First-principles data

HSE06 ΔSCF on r²SCAN geometries gives an O atom (neighbours Ga at 1.81 Å (which has 4 O), Zn at 1.90 Å (4 O), Zn at 1.91 Å (4 O); 3.33 Å from the defect) at an O vacancy holding one H (charge +1; as H on metal; the missing O was bonded to 3 In and 1 Zn; nearest metals In at 1.9 Å, Zn at 2.0 Å, In at 2.5 Å, In at 3.1 Å and Zn at 3.5 Å) in amorphous In-Ga-Zn oxide (In:Ga:Zn = 4:2:3) (remark: not checked against measurements; a learned potential made the glass; without the cell's charged background, about 0.2 eV higher per unit of positive charge) a core-level O 1s binding-energy shift (relative to its element's mean in the defect-free film) of -0.12 eV. r²SCAN ΔSCF on r²SCAN+rVV10 geometries predicts that a Ti atom (in Cl3Ti; bonded to 3 Cl, and to 2 O of the surface) of the adsorbed product of the step O-H* + TiCl4 → O-TiCl3* + HCl on OH-terminated m-HfO2(-111) (terminal OH: 2.3 nm⁻², bridging OH: 2.3 nm⁻²) (0.76 nm⁻² coverage) (remark: not checked against measurements; the product may have lower forms; less sure, as electrons probably drifted into a level that the hole pulls down; less sure for a transition metal in a compound) has a core-level Ti 2p3/2 binding-energy shift (relative to Ti bonded to 4 Cl in gaseous TiCl4) of -2.30 eV and a final-state (screening) part of the Ti 2p3/2 shift (relative to Ti bonded to 4 Cl in gaseous TiCl4) of -1.19 eV. PBEsol predicts that polar orthorhombic (Pca21) ZrO2 with Ba on 3.12% of the cation sites and compensating vacancies on 1.56% of the O sites (clamped to the polar phase's (001) plane at 0% biaxial strain, in its own lowest orientation, one quasi-random Zr31BaO63 cell) (remark: not checked against measurements) has an energy relative to the polar Pca21 film of 0.0 meV per formula unit. rev-vdW-DF2 predicts that SiCl3N(C(CH3)(NCH3))(CH3) adsorbed at the δ-Ni2Si(100) facet terminated by nickel atoms (cell edges ordered b < a < c) (remark: this method missed its lab check; a lower, chelated state may have been missed; some starts fell apart, so it may be short-lived) has an adsorption energy (negative if bound) of -1.45 eV and a formation energy (against CH4(g), NH3(g), SiH4(g), HCl(g) and H2(g)) of 0.01 eV. RPBE ΔSCF on r²SCAN+rVV10 geometries gives an N atom (bonded to 3 C) of gaseous triethylamine (NEt3) (gas phase, single molecule) a core-level N 1s binding energy (from the vacuum level, calibrated to one measured line) of 404.15 eV and a core-level N 1s binding-energy shift (relative to N bonded to 3 H in gaseous NH3) of -1.37 eV. HSE06 on r²SCAN geometries predicts that an O atom (bonded to 2 In and 1 Ga; 2.92 Å from the defect) at interstitial H (charge -1; as H on metal; nearest metals Ga at 1.7 Å, In at 2.0 Å, In at 2.7 Å, Ga at 3.0 Å and In at 3.6 Å) in amorphous In-Ga oxide (In:Ga = 1:1) (remark: such values missed their lab check; a learned potential made the glass; usually not the lowest form at this charge) has a quadrupole coupling C_Q of ¹⁷O of 5.22 MHz. ωB97M-V//r²SCAN+rVV10 predicts that the etch reaction 1/2 In2O3(s) + 3 HCl(g) + pyridine(g) → InCl3(py)(g) + 1.5 H2O(g) (py = pyridine) of bulk In2O3 [Ia-3] (remark: only r2SCAN+rVV10 has a lab check's verdict) has an overall reaction energy per atom removed of -1.61 eV. harmonic transition-state theory on r²SCAN+rVV10//rev-vdW-DF2 predicts that the reaction AlCpI* → AlI* + (Cp)* on Al-terminated Al3Ta(110) (remark: the same calculation in rev-vdW-DF2 missed its lab check on barriers) has a log10 of the forward rate constant in s⁻¹ (200 °C) of 4.9, a log10 of the forward rate constant in s⁻¹ (300 °C) of 6.3 and a log10 of the forward rate constant in s⁻¹ (400 °C) of 7.2. HSE06 gives the C_N–V_N center in beta-trisilicon tetranitride (charge +1, spin 1/2, on the N site with 3 Si at a mean 1.74 Å and the N site with 3 Si at a mean 1.74 Å, about C1 symmetry, nucleus: C with 3 Si at 1.82 to 1.85 Å, part of the defect and with the most spin) (remark: this charge is never the stable one) a principal ¹³C hyperfine value (smallest in size) of -1.28 MHz, a principal ¹³C hyperfine value (middle in size) of -2.22 MHz, a principal ¹³C hyperfine value (largest in size) of 198 MHz and a core-polarization part of the isotropic ¹³C hyperfine coupling of -76.6 MHz. rev-vdW-DF2//r²SCAN+rVV10 gives the reaction O(surface) + 2 HCl(g) → 2 Cl(surface) + H2O(g) on clean rutile SnO2(110) surface after O → 2 Cl exchange at 4.7 O sites per nm² (1.29 nm² surface cell) (remark: not checked against measurements; sensitive to the slab's thickness) a mean reaction energy (from zero up to this coverage) of -1.50 eV and a mean reaction energy (from 3.1 per nm² up to this coverage) of -0.92 eV. rev-vdW-DF2 gives CH2CCH on the Si-terminated PtSi(011) surface (axes b < a < c) a net Bader charge on the adsorbate of -1.37 e, a work function change on adsorption (one adsorbate per 1.58 nm²) of -0.22 eV and a highest harmonic wavenumber of the adsorbate of 3114 cm-1. HSE06 predicts that wurtzite Al0.83Sc0.17N doped with 4.17% Lu on the cation sites (zero stress, one Al38Sc8Lu2N48 special quasirandom structure (SQS)) (remark: the same calculation in r2SCAN+rVV10 missed its lab check) has an electromechanical coupling kt² of 13.1 %. scalar-relativistic r²SCAN gives an isolated neutral B–Tl atom pair (lowest-energy electronic state found) a highest occupied orbital energy (0.5 Å apart) of -6.06 eV, a highest occupied orbital energy (0.6 Å apart) of -5.48 eV, a highest occupied orbital energy (0.7 Å apart) of -5.67 eV, a highest occupied orbital energy (0.8 Å apart) of -5.68 eV, a highest occupied orbital energy (0.9 Å apart) of -5.75 eV and a highest occupied orbital energy (1 Å apart) of -5.83 eV. rev-vdW-DF2 predicts that CH3C(C)CH2(ads) on Mo5Si3(110) with Si termination has a net Bader charge on the adsorbate of -1.69 e, a work function change on adsorption (one adsorbate per 1.01 nm²) of -0.46 eV and a highest harmonic wavenumber of the adsorbate of 3016 cm-1. PBEsol with spin-orbit coupling predicts that single-layer GeSe with the SnS-type structure (under +1% biaxial strain, relaxed from a polar initial structure) (remark: not checked against measurements) has a valence band maximum relative to the vacuum above (at 0.80 of the way from Γ to X) of -4.479 eV and a conduction band minimum relative to the vacuum above (at 0.80 of the way from Γ to X) of -3.510 eV. PBEsol predicts that a step running parallel to [011] on Al-terminated (100) terraces of nickel monoaluminide (NiAl) [Pm-3m] (unreconstructed, one layer high, from the vicinal (2 -1 1) surface with terraces 4.0 Å wide, second lowest-energy edge termination in PBEsol at midway chemical potentials, whose least coordinated atom is Ni with 8 neighbours, with 1 fewer Al atom per period than the crystal and its terraces would have) (remark: such dipoles came out smaller than the few measured ones) has a step dipole moment per period (positive if it lowers the work function) of -0.225 D. LAK on r²SCAN geometries gives an In atom (bonded to 6 O; 2.58 Å from the defect) at interstitial H (charge +1; as a hydroxyl; nearest metals In at 2.6 Å, Zn at 2.6 Å, In at 2.6 Å, Ga at 2.7 Å and Zn at 2.9 Å) in InGaZnO4 quenched into the amorphous state at 3 K ps⁻¹ (remark: such values missed their lab check, which had only other elements; a learned potential made the glass; includes a lasting rearrangement of the glass) a quadrupole coupling C_Q of ¹¹⁵In of 219 MHz. LAK + Boltzmann transport with a constant mean free path gives CuLaMg4 [P-62m] (cell and coordinates from the r²SCAN meta-GGA) (remark: the same calculation in r2SCAN missed its lab check; so anisotropic that a polycrystal's value can lie far from the mean) an ordinary weak-field Hall coefficient at 295 K (negative if electron-like) (field along a) of 1.67 ×10⁻¹⁰ m³/C, an ordinary weak-field Hall coefficient at 295 K (negative if electron-like) (field along c) of 6.88 ×10⁻¹⁰ m³/C and an ordinary weak-field Hall coefficient at 295 K (negative if electron-like) (averaged over directions) of 3.40 ×10⁻¹⁰ m³/C. r²SCAN on r²SCAN+rVV10 geometries gives a C atom (bonded to 3 H and Al; one of 3 alike) of gaseous trimethylaluminium (AlMe3) (isolated molecule) a Bader charge of C (ground state) of -0.77 e and a Bader charge of C (with the core hole, counting its charge) of -1.38 e. optB88-vdW//r²SCAN+rVV10 gives the reaction toluidine → C7H8N* + H* (by N-H scission, with the H going to the surface's N; toluidine = p-toluidine) on pristine TiN(100) (1.16 nm² supercell) (remark: not checked against measurements) a reaction energy (from the separated reactants to the adsorbed products) of -0.71 eV. r2SCAN predicts that H interstitial in 2:1:3 (In:Ga:Zn) amorphous In-Ga-Zn oxide (total charge -1, r(H–Ga) = 1.68 Å, r(H–Zn) = 1.99 Å, r(H···O) = 2.43 Å to the nearest O) (remark: a learned potential made the glass; this method's wavenumbers just missed their lab check) has a highest harmonic wavenumber of H of 1464 cm-1 and a Bader charge of H of -0.46 e. ωB97M-V//ωB97X-D3(BJ) predicts that the gas-phase abstraction pathway from ZrCl4 + SiH3 to ZrCl3 + SiH3Cl has a Eckart tunneling factor at the highest transition state (100 °C) of 1, a Eckart tunneling factor at the highest transition state (200 °C) of 1, a Eckart tunneling factor at the highest transition state (300 °C) of 1 and a Eckart tunneling factor at the highest transition state (400 °C) of 1. r²SCAN with HSE06 band edges gives the point defect Ti_i in elemental silicon (Si) (remark: a lower state may be missing; less sure for a partly filled d or f shell) a transition level above valence band (+1/0) of 0.91 eV and a transition level below conduction band (+1/0) of 0.23 eV. Experiment gives Si (Fd-3m) a defect level above the valence band of 0.89 eV (for Ti, donor (0/+), interstitial) and a defect level below the conduction band of 0.26 eV (for Ti, donor, 0/+, interstitial). optB88-vdW//r²SCAN+rVV10 predicts that the reaction Ru(dmbd)(CO)3 → Ru(CO)3* + dmbd* (Ru(dmbd)(CO)3 = tricarbonyl(2,3-dimethylbutadiene)ruthenium) at a full inhibitor layer of 3-hexyne (bound by hexyne → C6H9* + ½ H2; 2.7 per nm²), less one molecule per cell, on bare Cu(111) surface (1.48 nm² supercell) (remark: not checked against measurements; an unconfirmed saddle; the inhibitors move aside, over an unknown barrier) has a transition-state energy (relative to the separated reactants) of 0.37 eV and an activation barrier (from the adsorbed state) of 1.39 eV.